Computed values

rev-vdW-DF2 run on bilayer of H-MoSeTe (Se-Mo-Te from the bottom) on H-MoSeTe (Te-Mo-Se from the bottom) sliding from AbA BcB to AbA CaC stacking, sites lettered from the bottom, anions in capitals (remark: not checked against measurements; sensitive to the choice of valence shells) finished: interlayer binding energy = 23.23 meV/Å², sliding barrier = 20.79 meV per unit cell, sliding barrier per area = 2.066 meV/Å², peak interlayer shear stress = 532 MPa
HSE06 hybrid DFT run on near-interface oxygen interstitial in SiO2/4H-SiC(11-20), 1.4 Å into the 4H-SiC from interface 1, bonded to 2 Si at charge +2, bonded to 3 Si at charge -2 (remark: one site in one model; the defect moves or rebonds away from this site) finished: net spin moment (charge state 0) = 0.00 μB, length of the O atom's shortest bond, to Si (charge state 0) = 1.599 Å, intrinsic atomic orbital (IAO) charge of the O atom (charge state 0) = -0.91 e